Calculations on a Zn atom (neighbours O at 1.95, 1.98, 2.06, 2.10 and 2.44 Å; nearest metal Zn at 2.98 Å; 3.72 Å from the defect) at interstitial H (charge +1; as a hydroxyl; nearest metals Ga at 2.4 Å, Ga at 2.5 Å, Ga at 2.6 Å, Zn at 2.9 Å and Zn at 3.1 Å) in a-Ga-Zn-O (cation ratio Ga:Zn = 1:1) with LAK on r²SCAN geometries (remark: such values missed their lab check; a learned potential made the glass; includes a lasting rearrangement of the glass) yield a nuclear quadrupole coupling constant C_Q of ⁶⁷Zn of 18.8 MHz and an EFG tensor asymmetry of 0.59. With HSE06 on r²SCAN geometries, we obtain for a Zn atom (bonded to 4 O; 3.90 Å from the defect) at interstitial H (charge +1; as a hydroxyl; nearest metals Zn at 2.4 Å, Zn at 2.5 Å, Zn at 2.6 Å, In at 2.7 Å and Zn at 3.0 Å) in a-In-Zn-O (cation ratio In:Zn = 1:2) (remark: such values missed their lab check; a learned potential made the glass) a nuclear quadrupole coupling constant C_Q of ⁶⁷Zn of 16.5 MHz. With HSE06 on r²SCAN geometries, we obtain for a Zn atom (neighbours O at 1.75 and 1.76 Å; nearest metal Zn at 2.78 Å; 2.42 Å from the defect) at an O vacancy (charge +2; the missing O was bonded to 4 Zn; nearest metals Zn at 2.3 Å, Zn at 2.4 Å, Zn at 2.6 Å, Zn at 3.3 Å and Zn at 3.4 Å) in a-Ga-Zn-O (cation ratio Ga:Zn = 1:5) (remark: such values missed their lab check; a learned potential made the glass) a nuclear quadrupole coupling constant C_Q of ⁶⁷Zn of -68.4 MHz and an EFG tensor asymmetry of 0.09. With DFT-r2SCAN, we obtain for a Zn atom (bonded to 5 O; to 4 O without the defect; 3.71 Å from the defect) at an O vacancy with one H 3.0 Å away (charge -1; as H on metal; the missing O was bonded to 1 In and 3 Zn; the metals nearest to the vacant site are Zn at 1.4 Å, Zn at 1.5 Å, In at 2.1 Å, Zn at 2.5 Å and Zn at 3.2 Å) in a-In-Zn-O (cation ratio In:Zn = 1:3) (remark: such values missed their lab check; a learned potential made the glass; it may ionize in a larger cell; metals trap two of the electrons, and in HSE06 such forms are almost never as stable as charge +1) a nuclear quadrupole coupling constant C_Q of ⁶⁷Zn of -18.1 MHz and an EFG tensor asymmetry of 0.73. Calculations on a Zn atom (bonded to 4 O at 1.92 to 2.17 Å) in a-In-Zn-O (cation ratio In:Zn = 1:5) (non-defective cell, melt-quench realization 4) with DFT-r2SCAN (remark: such values missed their lab check; a learned potential made the glass) yield a nuclear quadrupole coupling constant C_Q of ⁶⁷Zn of 32.6 MHz and an EFG tensor asymmetry of 0.53. Calculations on a Zn atom (bonded to 4 O; 3.91 Å from the defect) at interstitial H (charge +1; as a hydroxyl; nearest metals Ga at 2.3 Å, Zn at 2.4 Å, Ga at 2.4 Å, Ga at 2.6 Å and Zn at 2.7 Å) in a-Ga-Zn-O (cation ratio Ga:Zn = 1:2) with HSE06 on r²SCAN geometries (remark: such values missed their lab check; a learned potential made the glass) yield a nuclear quadrupole coupling constant C_Q of ⁶⁷Zn of 43.1 MHz. Calculations on a Zn atom (bonded to 4 O at 1.89 to 1.98 Å) in amorphous In-Zn oxide (In:Zn = 1:1) (defect-free, quenched sample 7) with DFT-r2SCAN (remark: such values missed their lab check; a learned potential made the glass; the sign means little, as η is near 1) yield a nuclear quadrupole coupling constant C_Q of ⁶⁷Zn of -13.1 MHz and an EFG tensor asymmetry of 0.93.